RPBE on rescaled rev-vdW-DF2 geometries run on interstitial hydrogen impurity just beneath the (111) face of platinum, 5 H* per cell, areal density 10.6 nm⁻², weakest-binding one moved to its minimum-energy site 2.15–4.3 Å under the surface, other H* staying adsorbed (remark: the same calculation in rev-vdW-DF2 missed its lab check on pure metals) finished: energy relative to H on the surface = 0.81 eV
r²SCAN+rVV10 on rescaled rev-vdW-DF2 geometries run on ferromagnetic Ni(111) with subsurface interstitial H, 7 H* per cell, areal density 14.7 nm⁻², weakest-binding one moved to its minimum-energy site in the first 2.15 Å under the surface, other H* staying adsorbed (remark: the same calculation in rev-vdW-DF2 missed its lab check on pure metals) finished: energy relative to H on the surface = 0.61 eV
BEEF-vdW on rescaled rev-vdW-DF2 geometries run on hydrogen interstitial in the subsurface region of TaSi2(10-12) (Si-terminated), 10 H* per cell, areal density 9.8 nm⁻², weakest-binding one moved to its minimum-energy site 2.15–4.3 Å under the surface, other H* staying adsorbed (remark: the same calculation in rev-vdW-DF2 missed its lab check on pure metals; reference state: metastable, as a structure with another adatom moved lies lower) finished: energy relative to H on the surface = 0.93 eV